Computed values

crystal	symmetry	system	method	remark	result
SiH2(SiH3)-SiH3 + HF2⁻ + NH4⁺ (aqueous Si–Si cleavage, Si cluster model)	-	direct reaction with 1 molar preassociated etchant, no adduct formed, 3 added explicit waters, not the lowest path identified	PBE0-D3(BJ)/SMD//B3LYP-D4	this method missed its lab check	Gibbs free energy of activation ΔG‡ at 25 °C for the greatest climb from the reactants or any previously reached minimum 111.0 kJ mol⁻¹
Si nitride Si-N scission by H3PO4 (Si(NH2)3-NHSi(OH)3 cluster, aqueous phase)	-	3 extra explicit H2O, [etchant] = 1 M, associative pathway	PBE0-D3(BJ)/SMD//B3LYP-D4	this method missed its lab check; in ωB97M-V/SMD it lies below a neighboring minimum, so is no barrier from that side	Gibbs free energy of TS3 (H transfer) relative to the separated reactants at 25 °C -58.8 kJ mol⁻¹
clean ZrN(100) surface	-	etch step *NH + HBr(g) → Br (on 1 Zr) + *NH-H (HBr splitting its H-Br bond; once the site has reacted with 1 HBr), 1.36 nm² slab cell	RPBE//r²SCAN+rVV10	not checked against measurements	reaction energy ΔEr from the isolated reactants to the product -1.85 eV
dissociation of adsorbed CHOH into adsorbed HCO and H on the Al/Co-terminated CoAl(110) surface	-	-	RPBE//rev-vdW-DF2	-	forward activation barrier from the adsorbed reactant 0.50 eV
surface reaction SiI2N(C(CH3)(NCH3))(CH3)(ads) → SiIN(C(CH3)(NCH3))(CH3)(ads) + I(ads) on CoSi(100) (Co/Si termination)	-	-	RPBE//rev-vdW-DF2	not checked against measurements; an adsorbate has partly split; close to its periodic image, so may depend on the cell's size	surface reaction energy ΔE, each adsorbate in its own cell -0.67 eV
cubic NaPb3	Pm-3m	after r2SCAN structural relaxation	HSE06 + Boltzmann transport with a constant relaxation time	the same calculation in r2SCAN missed its lab check on Hall coefficients for a constant mean free path	ordinary Hall coefficient R0 in the weak-field limit at 295 K (negative for electron-like carriers) -1.02 ×10⁻¹⁰ m³/C
a-In–Ga–Zn–O with cation ratio In:Ga:Zn = 1:2:1	-	O atom (neighbours Ga at 1.80 Å (which has 3 O), In at 2.15 Å (5 O), In at 2.25 Å (6 O); 2.72 Å from the defect) at an O vacancy holding one H (charge 0; as H on metal; the missing O was bonded to 1 In, 1 Ga and 1 Zn; nearest metals In at 2.0 Å, Zn at 2.1 Å, Ga at 2.5 Å, Ga at 3.2 Å and Zn at 3.5 Å)	LAK on r²SCAN geometries	a learned potential made the glass; this form is never the stable one in HSE06	site-projected s spin magnetisation (PAW sphere) 0.006 electrons; spin-up minus spin-down p occupancy of the atom's PAW sphere 0.081 electrons
added Tl atom in a-InGaZnO4	-	energetically preferred site of each cell, arithmetic mean over cells	HSE06 on r²SCAN geometries	not checked against measurements; a learned potential made the glass; charge or spin leaves the guest in some cells; an electronic state is unsure; a charge between them is left out, as it didn't stay on the guest	(+/3+) thermodynamic transition level above the valence band edge 1.54 eV
gas-phase reaction P(OEt)3 + NH3 → P(NH2)(OEt)2 + EtOH	-	-	ωB97M-V//PBE0-D3(BJ)	not checked against measurements	reaction enthalpy at 298 K 39.1 kJ mol⁻¹; Gibbs free energy change of the reaction at 298 K and 1 bar 30 kJ mol⁻¹; Gibbs free energy change of the reaction at 500 K and 1 bar 22 kJ mol⁻¹; Gibbs free energy change of the reaction at 700 K and 1 bar 13 kJ mol⁻¹
Mg-doped stepped Mo(321) (one dopant atom on the Mo site 0.7 Å below the surface)	-	-	rev-vdW-DF2	this method missed its lab check on pure metals	E_sub (Mg replacing Mo, solid Mg and Mo as references) -0.45 eV; seg. energy (ref. like site at depth 4.0 Å, negative favors this site) -1.23 eV
an isolated pair of neutral Fe and Ge atoms	-	lowest electronic state found, spin-unrestricted	scalar-relativistic r²SCAN	-	net number of unpaired electrons at 1.3 Å 2; net number of unpaired electrons at 1.4 Å 2; net number of unpaired electrons at 1.5 Å 2; net number of unpaired electrons at 1.6 Å 2
Sc(CH3)Cp2 adsorbed on Al/Sc-terminated Al3Sc(111)	-	-	RPBE//rev-vdW-DF2	the same calculation in rev-vdW-DF2 missed its lab check; some starts fell apart, so it may be short-lived	ΔEf (vs. Sc(s), CH4(g), H2(g)) 11.83 eV
SiF2 on an otherwise clean Cu(111) surface	-	molecular adsorption, coverage 1.14 nm⁻²	r²SCAN+rVV10	a lower site may have been missed	surface preparation energy (distortion to the adsorption geometry) 0.02 eV; ΔE_def of the adsorbate 0.00 eV; interaction energy of the deformed adsorbate and surface -2.17 eV; non-local dispersion part of the adsorption energy -0.24 eV; change in zero-point vibrational energy on adsorption 0.05 eV; largest harmonic wavenumber of the adsorbed species 883 1/cm
gaseous Si2Me6	-	name: hexamethyldisilane	binary-encounter-Bethe (BEB) theory on Hartree-Fock orbitals with an ωB97M-V threshold	not checked against measurements	Maxwell-averaged electron ionisation rate coefficient ⟨σv⟩ at Te = 2 eV 6e-16 m³/s; Maxwell-averaged electron ionisation rate coefficient ⟨σv⟩ at Te = 3 eV 4.7e-15 m³/s; Maxwell-averaged electron ionisation rate coefficient ⟨σv⟩ at Te = 5 eV 3.1e-14 m³/s; Maxwell-averaged electron ionisation rate coefficient ⟨σv⟩ at Te = 10 eV 1.7e-13 m³/s
Ca-doped tetragonal (P42/nmc) Hf0.5Zr0.5O2 with Ca on 6.25% of cation sites and compensating vacancies on 3.12% of O sites	-	stress-free, Hf15Zr15Ca2O62 SQS supercell, one configuration	hybrid DFT (HSE06)	not checked against measurements; the tetragonal cell is distorted, and is tetragonal only on average	computed band gap (counting any defect levels) 5.67 eV
tetragonal Ti2N	P4_2/mnm	F interstitial defect (F_i), at 1 bar F2, assuming no compound formation	DFT (r2SCAN)	not checked against measurements; beyond the dilute limit, so only a formal value	log₁₀ solubility of F (F/host atomic ratio) at 100 °C 34.2; log₁₀ solubility of F (F/host atomic ratio) at 400 °C 17.1; log₁₀ solubility of F (F/host atomic ratio) at 800 °C 9.2
gas-phase reaction Sc(triaz)3 → Sc(triaz)2 + triaz	-	triaz: 1,3-diisopropyltriazenido	ωB97M(2)//PBE0-D3(BJ)	not checked against measurements; the functionals disagree widely	ΔH_diss(298 K) of the bond 475.6 kJ mol⁻¹
antifluorite Rh2As	-	-	LAK	not checked against measurements	resistivity–mean free path product, constant-λ approximation 10.3 ×10⁻¹⁶ Ω m²
cyclo[C(CHCH2)CCCHCH]* on Ru(10-15)	-	-	RPBE//rev-vdW-DF2	the same calculation in rev-vdW-DF2 missed its lab check	E_form using CH4 gas and H2 gas as references 8.29 eV
silicon adatom on a free-standing trigonal-prismatic (2H) MoSe2 monolayer	-	-	dielectric-dependent range-separated hybrid r²SCAN	the same atoms are lower as another defect; such values missed their lab check	(0/+) thermodynamic transition level above the valence band edge 1.12 eV; (0/+) thermodynamic transition level below the conduction band edge 1.32 eV; charge-state transition energy E(+1/0) on the absolute vacuum scale -4.87 eV
AsH3 adsorbed on the clean, buckled-dimer Si(100)-p(2×2) surface	-	molecular adsorption, coverage 0.85 nm⁻²	r²SCAN+rVV10	at best metastable, as a reacted form is lower in r2SCAN+rVV10	surface preparation energy (distortion to the adsorption geometry) 0.16 eV; ΔE_def of the adsorbate 0.18 eV; interaction energy of the deformed adsorbate and surface -1.34 eV; non-local dispersion part of the adsorption energy -0.18 eV; change in zero-point vibrational energy on adsorption 0.06 eV; largest harmonic wavenumber of the adsorbed species 2275 1/cm
gas-phase dissociative electron attachment e⁻ + Si(OH)(OMe)3 → Si(OMe)3⁻ + OH	-	-	ωB97M-V//ωB97X-D3(BJ)	not checked against measurements	thermochemical threshold at 0 K 4.41 eV
amorphous HfO2 film surface with an areal OH density of 6.7/nm²	-	reaction O-H* + HfCl4 → O-HfCl3* + HCl at a full inhibitor layer of butanethiol (bound by BuSH + OH* → C4H9S* + H2O; 3.3 per nm²), lateral cell area 1.19 nm², under 10 Pa of gas	transition-state theory on r²SCAN+rVV10	not checked against measurements; from a constrained structure, not a true saddle; one patch of a glass that a learned potential made; with estimated vibrations	Arrhenius parameter Ea for the rate constant from the adsorbed state at 250 °C 0.73 eV; lg(A/s⁻¹) for the forward reaction of the adsorbed reactant, T = 250 °C 13.1; decadic logarithm of the rate coefficient in s⁻¹ for reaction out of the adsorbed state at 250 °C 6.0; log10 of the probability of reaction per gas-surface collision at 250 °C 0.0
the gas-phase dissociation ZrOCl⁺ → ZrO + Cl⁺	-	-	ωB97M-V//ωB97X-D3(BJ)	not checked against measurements; a ground state's spin is unsure; spin-contaminated	dissociation energy at 0 K 10.67 eV
neutral Na atom interacting with a neutral Y atom in vacuum	-	lowest state found, E(AB) − E(A) − E(B)	scalar-relativistic CCSD(T)	not checked against measurements	interaction energy at a separation of 0.7 Å 299.5 eV; interaction energy at a separation of 0.8 Å 184.9 eV; interaction energy at a separation of 0.9 Å 121.3 eV; interaction energy at a separation of 1 Å 83.18 eV; interaction energy at a separation of 1.1 Å 58.28 eV; interaction energy at a separation of 1.2 Å 41.03 eV
OH⁻-induced Ge–O bond breaking in the oxidized-SiGe model compound Ge(OH)3-OSiH3 in water	-	explicit solvation by 3 further H2O, 1 mol dm⁻³ etchant, associative mechanism as an alternative to the lowest route found	LC-ωPBE-D3(BJ)/SMD//B3LYP-D4	this method missed its lab check	Gibbs free energy of activation ΔG‡ at 25 °C for the greatest climb from the reactants or any previously reached minimum 36.4 kJ mol⁻¹
Zn(N(CH3)2)(C2H5) adsorbed on W(110)	-	-	r²SCAN+rVV10//rev-vdW-DF2	the same calculation in rev-vdW-DF2 missed its lab check on binding energies; some starts fell apart, so it may be short-lived	harmonic Gibbs free energy of adsorption at 10 Pa and 200 °C -1.80 eV; harmonic Gibbs free energy of adsorption at 10 Pa and 300 °C -1.52 eV; harmonic Gibbs free energy of adsorption at 10 Pa and 400 °C -1.24 eV
AlN(0001), with three F for every four top Al atoms	-	reaction Al* + F* + SiCl4(g) → AlCl* + SiFCl3(g) at a top Al atom (originally bonded to 3 N and 3 F), 1.33 nm² cell	ωB97M-V//r²SCAN+rVV10	not checked against measurements; the polar slab has an unscreened field	ligand uptake energy (negative = exothermic) -0.59 eV
monoclinic HfZrO4	Pc	H interstitial defect paired with C substituting for O (H_i–C_O), polar orthorhombic phase, alternating Hf/Zr (001) layers, charge state 0, S = 1/2, O site coordinated by 2 Hf and 1 Zr (average distance 2.11 Å), approximately C1 symmetry	hybrid DFT (HSE06)	this charge is never the stable one	total net spin on carbon atoms 0.66 electrons; total net spin on hydrogen atoms 0.06 electrons; total net spin on hafnium atoms 0.07 electrons; total net spin on oxygen atoms 0.17 electrons; total net spin on zirconium atoms 0.05 electrons
F⁻ binding to [SnF(H2O)5]³⁺ in water to give [SnF2(H2O)4]²⁺ and H2O	-	-	DLPNO-CCSD(T)/CBS//B3LYP-D4 plus ωB97M-V/SMD solvation with no outer waters	the same calculation in ωB97M-V/SMD missed its lab check; the method's mean absolute error on like measurements is 9.5 log units	log10 of the stability constant at 25 °C 31.3
wurtzite GaN	P63mc	P on N's site next to interstitial F, charge -1, atom: F with 3 Ga at 1.95 to 2.13 Å, 5 N at 2.34 to 2.47 Å and 1 P at 2.37 Å, part of the defect	r²SCAN ΔSCF	such values missed their lab check, which had only other elements	F 1s core-level shift with respect to F_N in the +2 charge state -3.76 eV; initial-state term of ΔEB(F 1s) (reference: F on the N site, defect charge +2) -4.24 eV; F 1s XPS shift due to final-state effects (referenced to fluorine substituting for nitrogen in the +2 charge state) 0.48 eV
zinc-blende GaP	-	missing Ga atom paired with O substituting for P (V_Ga–O_P), ground-state structure at each charge state q	hybrid DFT (HSE06)	it may have changed its form; not checked against measurements	formation energy relative to the unstrained crystal at -2% biaxial strain in the (001) plane, most stable orientation, defect charge -1, Fermi energy at the valence band edge -518 meV